Calculated properties

r²SCAN+D4 predicts that BaSrF2Cl2 [Imma] has a harmonic average of the effective mass of holes over crystal directions of 1.927 mₑ.
PBE+D4 gives In2GaAlAs4 [Pmm2] (-1.6% biaxial strain in the (100) plane) a harmonic average of the effective mass of holes over crystal directions of 0.067 mₑ, an elastic strain energy of 5.182 meV per atom and a mean in-plane stress (negative in compression) of -2.033 GPa.
DFT (LDA) gives a sheet of CdF2 (+3% biaxial strain in its plane) (remark: doubtful) a harmonic average of the effective mass of holes over crystal directions of 1.716 mₑ.
r²SCAN+rVV10 predicts that ZrNI [R-3m] (-1.5% biaxial strain in the (0001) plane, other dimensions held) has a harmonic average of the effective mass of holes over crystal directions of 0.571 mₑ, an elastic strain energy of 7.278 meV per atom and a mean in-plane stress (negative in compression) of -3.706 GPa.